Calculated properties

CoPd [R-3m, rhombohedral], +2% uniaxial strain along [0001] by MEAM (force field) -> volume 13 Å³ per atom
AuIn3As2Se2 [P-4m2] by r2SCAN meta-GGA -> volume 28 Å³ per atom